Calculated properties

Within DFT-r2SCAN, ThHf<sub>3</sub>Pd<sub>12</sub> intermetallic in P-3m1 is found to have a density of 12.89 g/cm³, a mean distance to the nearest neighbour of 2.804 Å, a lattice constant a of 5.684 Å, a lattice constant c of 9.410 Å, a mean distance from Th to its 12 nearest neighbours of 2.895 Å and a mean distance from Hf to its 12 nearest neighbours of 2.851 Å.

Within r²SCAN+rVV10, the vanadium iron bismuth arsenide V<sub>2</sub>Fe<sub>2</sub>BiAs in P-4m2 is found to have a volume of 15.2 Å³/atom.

Within DFT-PBE, a (001)-oriented film of YNi intermetallic (roughly 11 angstroms thick) is found to have a density of states within about 0.2 eV of the Fermi level of 0.638 states/eV per atom.

The (110) surface of RuPdZnPb intermetallic in P4mm (slab thickness = 11.4 Å) was studied in DFT-PBEsol, where its density of states within about 0.2 eV of the Fermi level equals 0.603 states/eV per atom.

Within DFT-PBEsol, a neutral Se vacancy (site 1 of 4) in NbW3Se8 in Pmm2 (24-atom cell, from the pure elements) (remark: doubtful: it includes the strain energy of another functional's geometry) is found to have a formation energy of 2.90 eV.

An atomically thin sheet of CoSO in P3m1 (2 monolayers) was studied in PBE+D3(BJ), where its density of states within about 0.2 eV of the Fermi level equals 1.170 states/eV per atom, its spin polarisation near the Fermi level equals -6.45 % and its largest spin moment on one atom equals 0.110 μB.

An atomically thin sheet of tantalum tin sulfide TaSnS<sub>4</sub> in P2/m (2 monolayers) was studied in PBE+D3(BJ), where its mean distance to the nearest neighbour equals 2.484 Å, its height between the outermost atoms equals 8.589 Å and its mean spacing of the layers equals 5.674 Å.

the rock-salt niobium(IV) carbide(001) surface in Fm-3m (slab thickness = 11.1 Å) was studied in DFT-PBEsol, where its density of states within about 0.2 eV of the Fermi level equals 0.359 states/eV per atom.